Calculated properties

SrPbBr4 in P4/mmm by r2SCAN meta-GGA → m_e* 0.38 m_0
tetragonal ZrSnTe4 in I-4 by r2SCAN meta-GGA → m_e* 0.62 m_0
Mg2SrWO6 in C2/m by rev-vdW-DF2 → m_e* 0.93 m_0
rhombohedral ZnHfO3 in R3c by r2SCAN+D3(BJ)-ATM → m_e* 0.41 m_0
trigonal ordered Cd0.75Zn0.25Te in P3m1 by HISS → m_e* 0.12 m_0
trigonal Mg2SrO3 in P-3m1 by mBEEF → m_e* 0.75 m_0
rhombohedral ordered Zn0.75Cd0.25CN2 in R-3m by DFT (PBEsol) → m_e* 0.68 m_0
rhombohedral NaLi2PBr6 in R-3 by PBEsol+D3(BJ) → m_e* 1.68 m_0
CaCdF4 in Pmmn, 2 + 2 superlattice by DFT (PBEsol) → m_e* 0.55 m_0
monoclinic BaSrScSbO6 in Cm by r2SCAN meta-GGA (remark: doubtful) → m_e* 0.58 m_0
trigonal BeHg2STe2 in P3m1 by rMGGAC → m_e* 0.13 m_0
tetragonal ordered Sr0.8Ba0.2Te in I4/mmm by r2SCAN+rVV10 → m_e* 0.37 m_0
trigonal RbMgSbBr6 in P312 by r2SCAN+D3(BJ)-ATM (remark: doubtful) → m_e* 1.12 m_0
tetragonal Ga2GeS in I-42d by GAM (remark: doubtful: the gap is so narrow that the bands may be inverted) → m_e* 0.03 m_0
InAl3Sb4 in P-4m2, on the lattice of GaAl3Sb4 by DFT-LDA → m_e* 0.33 m_0
cubic KSrBi in F-43m by vdW-DF2 → m_e* 0.13 m_0
tetragonal K3NbO4 in I4/mmm by r2SCAN meta-GGA (remark: doubtful) → m_e* 0.50 m_0
LiCu2SbS4 in I-42m by HSE12 → m_e* 0.30 m_0
monoclinic CaPb2I6 in C2/m by mBJ → m_e* 0.56 m_0
orthorhombic In5Sb3Te3 in Pmm2 by r2SCAN meta-GGA (remark: doubtful: the gap is so narrow that the bands may be inverted) → m_e* 0.06 m_0
PbHg2S3 in Cc by SOGGA → m_e* 0.30 m_0
Na2YSbTe4 in P2/m by r2SCAN meta-GGA (remark: doubtful) → m_e* 0.21 m_0
rhombohedral Be2Cd2HgTe5 in R3m by TASK → m_e* 0.16 m_0
rhombohedral ordered AlP0.6As0.4 in R3m by r2SCAN meta-GGA → m_e* 0.32 m_0
Li2CdCl2Br2 in Cmmm by DFT (PBEsol) → m_e* 0.31 m_0
rhombohedral ordered Cd0.2Zn0.8S0.6Te0.4 in R3m by HISS → m_e* 0.19 m_0
orthorhombic Sr3CaSO3 in Amm2 by AM05 (remark: doubtful) → m_e* 0.47 m_0
rhombohedral CaGa2Sb2O7 in R32 by DFT-LDA → m_e* 0.85 m_0
tetragonal Ba2SrSiO5 in I4/mcm by DFT-LDA → m_e* 1.08 m_0
orthorhombic Cs2SeF2BrCl3 in Fmm2 by rMS-RPBEl → m_e* 1.57 m_0
monoclinic ordered Zr0.5Ti0.5S2Br2 in C2 by vdW-DF-C09 (remark: doubtful) → m_e* 1.72 m_0
rhombohedral Sn3TeSe5 in R3 by r2SCAN+rVV10 (remark: doubtful: it relaxed to a cell whose proportions differ from the given one's by over 8%) → m_e* 0.29 m_0